First-principles data

Cd15SnGe16N32 (space group #1), no spin
functional: r²SCANh
formation energy: -0.1 eV/atom

Ti2Tl2N (space group P63/mmc)
functional: r2SCAN meta-GGA
formation energy: -0.8 eV/atom

Mg2Pt13Ag5 (space group #12)
functional: r2SCAN meta-GGA
formation energy: -0.3 eV/atom

Cu2Zn2Ge3I12 (space group P-1)
functional: r²SCAN+rVV10
formation energy: -0.4 eV/atom

Ta2ReAu (space group #123)
functional: r2SCAN meta-GGA
formation energy: -0.3 eV/atom

Rb4Hf2B7N7F12 (space group P3)
functional: r2SCAN meta-GGA
formation energy: -2.6 eV/atom

Ti3Os5Ge2 (space group #87)
functional: r2SCAN meta-GGA
formation energy: -0.5 eV/atom

KSr4GdYAl(BO3)6 (space group #1)
functional: r2SCAN meta-GGA
formation energy: -3.1 eV/atom

CaPb2MgO6 (space group #146)
functional: r2SCAN meta-GGA
formation energy: -1.8 eV/atom

ordered Mg0.5Cd0.5Te (space group #115)
functional: r²SCAN+rVV10
formation energy: -0.7 eV/atom

Si4O7Te (space group #190)
functional: r2SCAN meta-GGA
formation energy: -2.6 eV/atom

KBa3SrSiS4 (space group #82)
functional: r2SCAN meta-GGA
formation energy: -1.9 eV/atom

TiSi2O6 (space group #60)
functional: r2SCAN meta-GGA
formation energy: -3.1 eV/atom

Li4Bi3SbSe8 (space group #166)
functional: r2SCAN meta-GGA
formation energy: -0.8 eV/atom

WMoO6 (space group P-1)
functional: r²SCAN+U+rVV10
formation energy: -2.0 eV/atom

K5Pb3CuI12 (space group #6)
functional: HSEsol
formation energy: -1.1 eV/atom

ordered CdTe0.5Se0.5 (space group #65)
functional: HSE06 hybrid DFT
formation energy: -0.6 eV/atom

Rh3GaSb (space group #156)
functional: r2SCAN meta-GGA
formation energy: -0.4 eV/atom

anti-CdCl2-type cesium oxide
functional: HSE06+D3
formation energy: -1.1 eV/atom
experiment: formation enthalpy -346 kJ/mol (anti-CdCl2 type)

La3CuS5 (space group #62)
functional: r2SCAN meta-GGA
formation energy: -2.1 eV/atom

ordered Zr1.5Ti1.5W2Se8.5S1.5 (space group #143)
functional: r²SCAN+rVV10
formation energy: -1.1 eV/atom

Ba4Mg3Al4O12 (space group #139)
functional: r2SCAN meta-GGA
formation energy: -2.9 eV/atom

Ru2Ir3B3 (space group P63/mmc)
functional: r2SCAN meta-GGA
formation energy: -0.2 eV/atom

GeAsSe (space group #52)
functional: HSE06+D3
formation energy: -0.2 eV/atom

Rb2GeBr4 (space group P21/m)
functional: r2SCAN meta-GGA
formation energy: -1.4 eV/atom

LuAu3Sc2O6 (space group #193)
functional: r2SCAN meta-GGA
formation energy: -2.4 eV/atom

KBe6I13 (space group R-3)
functional: r²SCAN+rVV10
formation energy: -0.7 eV/atom

Se2S7 (space group #5)
functional: r²SCAN+rVV10
formation energy: 0.0 eV/atom

cubic thorium dioxide
functional: r2SCAN meta-GGA
formation energy: -4.2 eV/atom
experiment: formation enthalpy -1226.4 kJ/mol (fluorite, 298 K, combustion calorimetry)

CuHgBe2GaTe5 (space group #4)
functional: r²SCAN+rVV10
formation energy: -0.3 eV/atom

Al2GeO4 (space group #40)
functional: r2SCAN meta-GGA
formation energy: -2.6 eV/atom

AlVMoO7 (space group #2)
functional: r2SCAN meta-GGA
formation energy: -2.5 eV/atom